{"formula": "a-Si3N4 with an areal density of 4.3 per nm² for NH2 and 4.3 per nm² for NH", "case": "reaction N-H* + GeCl4 → N-GeCl3* + HCl, surface cell area 1.16 nm², p = 10 Pa", "xc": "transition-state theory on rev-vdW-DF2//r2SCAN+rVV10", "remark": "this method missed its lab check on sticking probabilities; its edge-sharing tetrahedra may be unusually reactive; one patch of a glass that a learned potential made; the adsorbed by-product has given its proton to another atom; the slab has a lower form", "log10 of the reverse rate constant in s⁻¹ (250 °C)": 11.3}
{"formula": "reaction Mo((CH3)3CN)2(N(CH3)2)2(g) + 3 H2(g) → Mo(s) + 4 HCN(g) + 8 CH4(g)", "xc": "rev-vdW-DF2", "remark": "this method missed its lab check, putting depositions too far uphill", "electronic reaction energy [eV]": 2.32, "reaction free energy with each gas at 1 bar (200 °C) [eV]": -3.88, "reaction free energy with each gas at 1 bar (300 °C) [eV]": -5.09, "reaction free energy with each gas at 1 bar (400 °C) [eV]": -6.29}
{"formula": "ZnO (space group P6_3mc) doped with 5.9×10²⁰ cm⁻³ of F replacing 1.39% of the O atoms", "case": "neutral dopants in a periodic supercell, undoped r2SCAN lattice parameters, without SOC", "xc": "TASK on r2SCAN geometries", "remark": "the same calculation in HSE06 missed its lab check", "calculated change in the band gap on doping (between the host-like band edges) [eV]": -0.045}
{"formula": "monoclinic HfO2", "case": "O monovacancy complexed with a Ti-for-Hf substitution, charge 0, spin 1, on the O site with 3 Hf at a mean 2.08 Å, about C1 symmetry, nucleus: Ti with 6 O at 2.04 to 2.26 Å, part of the defect and with the most spin", "xc": "hybrid DFT (HSE06)", "remark": "transition-metal guests' couplings missed their lab check; much of the isotropic part may be the PAW potential's error; the orbital term is left out, and may be large", "principal ⁴⁷Ti hyperfine value (smallest in size) [MHz]": -1.83, "principal ⁴⁷Ti hyperfine value (middle in size) [MHz]": 7.69, "principal ⁴⁷Ti hyperfine value (largest in size) [MHz]": 28.9, "core-polarization part of the isotropic ⁴⁷Ti hyperfine coupling [MHz]": 36.1}
{"formula": "hydroxylated monoclinic ZrO2(-111) surface (4.5 bridging OH/nm²)", "case": "surface Zr atom (bonded to 7 O, and to O of the adsorbate; 1.5 Å below the adsorbate-free surface's top heavy atom) beside reacted tBuCOOH (split into C5H9O2 (on Zr) and H (on O)), adsorbed at an areal density of 0.75/nm²", "xc": "r2SCAN on r2SCAN+rVV10 geometries", "remark": "other products may be lower", "Bader charge of Zr (ground state) [e]": 2.69, "Bader charge of Zr (with the core hole, counting its charge) [e]": 2.72}
{"formula": "ZrCuSi", "sg": "Pnma", "case": "r2SCAN structure, axes b < a < c", "xc": "DFT (PBEsol)", "ballistic conductance per area (across the (111) plane) [×10¹⁵ S/m²]": 0.368}
{"formula": "gas-phase ion-pair formation e⁻ + GaMe2F → GaMe2⁺ + F⁻ + e⁻", "xc": "ωB97M-V//ωB97X-D3(BJ)", "remark": "not checked against measurements", "thermochemical threshold energy at 0 K [eV]": 8.36}
{"formula": "amorphous In-Ga-Zn oxide (In:Ga:Zn = 2:1:1)", "case": "O atom (bonded to 2 In, 1 Ga and 1 Zn; 3.41 Å from the defect) at an O vacancy (charge 0; the missing O was bonded to 1 In, 1 Ga and 2 Zn; nearest metals In at 1.5 Å, Ga at 1.8 Å, Zn at 1.8 Å, Zn at 2.8 Å and Ga at 3.7 Å)", "xc": "LAK on r2SCAN geometries", "remark": "such values missed their lab check; a learned potential made the glass", "quadrupole coupling C_Q of ¹⁷O [MHz]": -2.58}
{"formula": "the gas-phase protolysis MoCl5 + N2H4 → Mo(NH2NH)Cl4 + HCl", "xc": "transition-state theory with Eckart tunneling on CCSD(T)//ωB97X-D3(BJ)", "remark": "the same calculation in ωB97M-V missed its lab check on rates; overstated, as the saddle lies below the reactants; its basis overbinds saddles with such heavy atoms, so the barrier is probably too low", "log10 of the rate constant in cm³ molecule⁻¹ s⁻¹ (100 °C, high-pressure limit)": -10.7, "log10 of the rate constant in cm³ molecule⁻¹ s⁻¹ (200 °C, high-pressure limit)": -11.6, "log10 of the rate constant in cm³ molecule⁻¹ s⁻¹ (300 °C, high-pressure limit)": -12.1, "log10 of the rate constant in cm³ molecule⁻¹ s⁻¹ (400 °C, high-pressure limit)": -12.5}
{"formula": "amorphous MoO3 with 4.1 OH per nm² (a model of molybdenum's native oxide)", "case": "reaction O-H* + MoO2(acac)2 → O-MoO2(acac)* + Hacac (MoO2(acac)2 = bis(acetylacetonato)dioxomolybdenum), 1.46 nm² cell, gas at 10 Pa", "xc": "transition-state theory on rev-vdW-DF2//r2SCAN+rVV10", "remark": "this method missed its lab check on sticking probabilities; from a constrained structure, not a true saddle; one patch of a glass that a learned potential made; with estimated vibrations", "Arrhenius activation energy of the reaction from the adsorbed state (250 °C) [eV]": 1.63, "log10 of the rate constant of the reaction from the adsorbed state in s⁻¹ (250 °C)": -4.6, "log10 of the reverse rate constant in s⁻¹ (250 °C)": 1.3, "log10 of the reaction probability per collision (250 °C)": -9.6}
{"formula": "AlH2I_ads → AlHI_ads + H_ads on aluminum-terminated Al3Ta(110)", "xc": "RPBE//rev-vdW-DF2", "remark": "this method puts whole depositions too far uphill", "reaction energy (each species adsorbed separately) [eV]": 0.68}
{"formula": "reaction Mo((CH3)3CN)2(N(CH3)2)2(NH3)* → Mo((CH3)3CN)2(N(CH3)2)2* + NH3* on Mo/N-terminated β-Mo2N(001)", "xc": "rev-vdW-DF2", "Mo-N distance in the transition state (breaking bond) [Å]": 3.44, "magnitude of the transition state's imaginary frequency (rigid slab) [cm-1]": 92, "net Bader charge on the adsorbate in the transition state [e]": -1.42, "zero-point correction to the forward barrier [eV]": -0.08}
{"formula": "TiSi", "sg": "Pnma", "case": "carbon trapped by the silicon vacancy, carbon with 7 Ti and 2 Si in its coordination shell", "xc": "RPBE on rescaled r2SCAN geometries", "remark": "not checked against measurements", "binding energy of interstitial C to the vacancy (positive if they attract, without zero-point energy) [eV]": 2.13, "binding energy of interstitial C to the vacancy (positive if they attract, with zero-point energy from r2SCAN) [eV]": 2.18}
{"formula": "initially bare Al(111), after adsorbing 1.2 F per nm²", "case": "0.83 nm² cell", "xc": "RPBE//r2SCAN+rVV10", "remark": "r2SCAN+rVV10 missed its lab check on level shifts", "work function [eV]": 4.58, "change in work function from the unmodified surface [eV]": 0.56}
{"formula": "O vacancy with added F near the interface of La-doped HfO2/SiO2 on Si(001)", "case": "0.2 Å into the amorphous HfO2 from interface 2, the first interface of SiO2 with HfO2", "xc": "hybrid DFT (HSE06)", "remark": "one site in one model", "net spin moment (charge state +1) [μB]": 0.00, "length of the F atom's shortest bond, to Si (charge state +1) [Å]": 1.66, "intrinsic atomic orbital (IAO) charge of the F atom (charge state +1) [e]": -0.48}
{"formula": "the gas-phase dissociative electron attachment e⁻ + GaMe(NEt2) → Ga(NEt2) + CH3⁻", "xc": "B2GP-PLYP-D3(BJ)//ωB97X-D3(BJ)", "remark": "not checked against measurements", "thermochemical threshold energy at 0 K [eV]": 1.10}
{"formula": "C-type Y2O3", "case": "N-for-O substitution, lowest-energy configuration for each charge state", "xc": "DD-r2SCAN", "remark": "not checked against measurements", "lowest principal value of the elastic dipole (positive if it expands the crystal) (charge -1, Fermi level at the valence band top) [eV]": 2.9, "middle principal value of the elastic dipole (positive if it expands the crystal) (charge -1, Fermi level at the valence band top) [eV]": 3.3, "highest principal value of the elastic dipole (positive if it expands the crystal) (charge -1, Fermi level at the valence band top) [eV]": 5.5}
{"formula": "stack of HfO2 (monoclinic, (010) orientation) between TiN(001) electrodes with its oxygen content raised by 7.5 atoms/nm²", "case": "Hf atom (bonded to 8 O at 2.08 to 2.38 Å; 3.2 Å into the monoclinic HfO2(010) from the electrode's outer plane) in a stack", "xc": "PBEsol ΔSCF on r2SCAN geometries", "remark": "atoms' shifts narrowly missed their lab check; one small model of the interface; the shift's zero is unsure by a few tenths of an eV; the frozen core made Hf's shifts 21% too large in test molecules", "core-level Hf 4f binding-energy shift (relative to the mean line 3 to 5.5 Å from the metal in the monoclinic HfO2(010)) [eV]": 0.25, "initial-state part of the Hf 4f shift (relative to the mean line 3 to 5.5 Å from the metal in the monoclinic HfO2(010)) [eV]": 0.39, "final-state (screening) part of the Hf 4f shift (relative to the mean line 3 to 5.5 Å from the metal in the monoclinic HfO2(010)) [eV]": -0.14}
{"formula": "Al7BN8", "sg": "Cm", "case": "C-for-N substitution, chemically ordered alloy, host site 2a with 1 B/3 Al coordination, d_avg = 1.83 Å", "xc": "hybrid DFT (HSE06)", "remark": "the host's gap may be too narrow; not checked against measurements", "transition level above valence band (+3/+2) [eV]": 0.69, "transition level below conduction band (+3/+2) [eV]": 4.37, "transition level above valence band (+2/+1) [eV]": 1.16, "transition level below conduction band (+2/+1) [eV]": 3.89}
{"formula": "a-Al2O3 (7.2 OH/nm²)", "case": "reaction [C6H6N]* + HfCl4 → Cl* + [C6H6N]HfCl3 at a full inhibitor layer of aniline (bound by aniline + OH* → C6H6N* + H2O; 4.5 per nm²), surface cell area 1.11 nm², p = 10 Pa", "xc": "transition-state theory on rev-vdW-DF2//r2SCAN+rVV10", "remark": "not checked against measurements; from a constrained structure, not a true saddle; one patch of a glass that a learned potential made; the constraint may raise the top; the slab has a lower form; the true top may be higher; with estimated vibrations", "log10 of the net rate per site in s⁻¹, ignoring competing reactions (150 °C)": -25.4, "log10 of the net rate per site in s⁻¹, ignoring competing reactions (250 °C)": -20.6, "log10 of the net rate per site in s⁻¹, ignoring competing reactions (350 °C)": -17.3}
{"formula": "low-density amorphous InGaZnO4 (5.24 g/cm³)", "case": "O atom (bonded to 1 Ga and 3 Zn; 3.46 Å from the defect) at interstitial H (charge -1; as a hydroxyl; nearest metals Ga at 2.5 Å, In at 2.8 Å, Zn at 3.1 Å, Ga at 3.2 Å and Zn at 5.4 Å)", "xc": "LAK on r2SCAN geometries", "remark": "such values missed their lab check; a learned potential made the glass; it may ionize in a larger cell; metals trap two of the electrons, and in HSE06 such forms are almost never as stable as charge +1; includes a lasting rearrangement of the glass", "quadrupole coupling C_Q of ¹⁷O [MHz]": 3.30}
{"formula": "reaction Ir(Me-amd)(CO)2* → Ir(CO)2* + Me-amd* on Al/Ir-terminated IrAl(110)", "case": "Me-amd: N,N'-dimethylacetamidinate", "xc": "RPBE//rev-vdW-DF2", "remark": "this method puts whole depositions too far uphill", "reaction energy (each species adsorbed separately) [eV]": -0.66}
{"formula": "CH2C_ads → CHC_ads + H_ads on aluminum-terminated RuAl(100)", "xc": "rev-vdW-DF2", "remark": "this method missed its lab check", "activation barrier from the adsorbed reactant [eV]": 0.81}
{"formula": "6-cation-layer unsupported (112) slab of anatase TiO2 (space group I41/amd)", "case": "pristine surface", "xc": "LDA on r2SCAN+rVV10 geometries", "remark": "not checked against measurements", "surface energy (mean of both faces) [J/m2]": 1.1, "magnitude of the difference between its faces' vacuum levels [eV]": 0.01}
{"formula": "RhSi", "sg": "Pnma", "case": "free-standing [010] nanowire (d = 1.06 nm), wire stoichiometry Rh10Si10, 20 atoms in the 1D unit cell, temperature 300 K, axial current flow", "xc": "PBEsol on rescaled r2SCAN geometries", "remark": "not checked against measurements; partly reconstructed from the ideal cut", "ballistic conductance [G₀]": 5.21, "ballistic conductance per cross-sectional area [×10¹⁵ S/m²]": 0.460, "ratio to the bulk's ballistic conductance per area": 1.21, "ratio to the bulk's conductivity (at the same constant relaxation time)": 0.644}
{"formula": "hydrogen interstitial (H_i) in a-In-Ga-Zn-O with In:Ga:Zn = 3:1:1", "case": "N = 168 atoms, sample 1, EF − E_CBM = 0, with respect to ½H2", "xc": "DD-PBE0", "remark": "a learned potential made the glass; not checked against measurements; includes a lasting rearrangement of the glass", "formation energy at the most stable site (charge -1, as a hydroxyl beside two trapped electrons) [eV]": -0.33}
{"formula": "alpha-AlF3", "sg": "R-3c", "case": "Cr-for-Al substitution", "xc": "DD-RSH-CAM", "remark": "the carriers may be the host's own; a charge may not be stable; this method missed its lab check", "highest stable charge [e]": 3}
{"formula": "N2_ad → 2 N_ad on Rh(111) with a preadsorbed O layer of 9.9 atoms nm⁻²", "case": "supercell area of 1.01 nm²", "xc": "harmonic transition-state theory on rev-vdW-DF2", "remark": "this method missed its lab check on clean surfaces' barriers; the barrier may be too high, as the path starts above the reactants' lowest state; the layer rearranges into a higher form than its reference, and a lower one may exist; the search may have missed a lower arrangement of the layer", "log10 of the forward rate constant in s⁻¹ (200 °C)": -30.3, "log10 of the forward rate constant in s⁻¹ (300 °C)": -23.4, "log10 of the forward rate constant in s⁻¹ (400 °C)": -18.6, "log10 of the reaction probability per collision from the gas (300 °C, if the layer doesn't block it)": -35.5}
{"formula": "gaseous PtO2", "case": "10 Pa in a N2 background of 100 Pa", "xc": "unimolecular rate theory on CCSD(T)//PBE0-D3(BJ)", "remark": "the same calculation in ωB97M-V missed its lab check on main-group rates", "log10 of the total one-step unimolecular decomposition rate in s⁻¹ (100 °C)": -45.4, "log10 of the total one-step unimolecular decomposition rate in s⁻¹ (200 °C)": -33.6, "log10 of the total one-step unimolecular decomposition rate in s⁻¹ (300 °C)": -25.9, "log10 of the total one-step unimolecular decomposition rate in s⁻¹ (400 °C)": -20.6}
{"formula": "Al2O3/GaAs(001) stack (Ga-terminated substrate)", "case": "Al atom (bonded to 5 O at 1.81 to 1.96 Å; 6.6 Å into the amorphous Al2O3 from the interface) in a stack", "xc": "hybrid DFT (HSE06)", "remark": "one small model of the interface", "intrinsic-atomic-orbital (IAO) charge of Al (ground state) [e]": 1.33}
{"formula": "the gas-phase reaction HfCl3(OEt) → HfCl2(OEt) + Cl", "xc": "a collision-limit estimate on r2SCAN-D4//PBE0-D3(BJ)", "remark": "not checked against measurements", "log10 of an upper bound on the high-pressure rate constant in s⁻¹ (200 °C)": -38.8, "log10 of an upper bound on the high-pressure rate constant in s⁻¹ (300 °C)": -28.9, "log10 of an upper bound on the high-pressure rate constant in s⁻¹ (400 °C)": -22.0}
{"formula": "Ag2 cluster on freestanding monolayer MoS2 with one in 16 top S atoms missing", "case": "no reaction with the surface", "xc": "HSE06+D3(BJ)//r2SCAN+rVV10", "remark": "the same calculation in r2SCAN+rVV10 missed its lab check; only one of the forms has an atom in the vacancy; a much lower form may have been missed; the flat form isn't level", "energy of the heaped or upright form less the flat-lying form [eV]": 1.53}